When LiBeF3 [R-3c] is calculated with DFT (r2SCAN), the net moment is 0.00 μB/atom.

When BaCuScSe3 [#11] is calculated with HSEsol, the net moment is 0.00 μB/atom.

We ran DFT (r2SCAN) on LaLuSe2 [#227] and found that its net moment is 0.00 μB/atom.

When Li5CSe2 [#12] is calculated with DFT (PBEsol), the net moment is 0.00 μB/atom.

We ran DFT (r2SCAN) on K2Cu2ThS4 [#12] and found that its net moment is 0.00 μB/atom.

We ran DFT (r2SCAN) on Sr2EuSnS4 [#65] and found that its net moment is 0.88 μB/atom.

We ran r2SCAN+U+rVV10 on CsCrNbCl6 [#9] and found that its net moment is 0.00 μB/atom.

We ran DFT (PBE) on TiBeC [#129] and found that its net moment is 0.00 μB/atom.